{"formula": "Rb4LiNp3S8", "sg": "R-3m", "xc": "r²SCAN+rVV10", "m(Np) [μB]": 3.20}
{"formula": "ZrTaV4", "sg": "F-43m", "xc": "DFT-r2SCAN", "m(Zr) [μB]": 0.10, "m(V) [μB]": 0.27}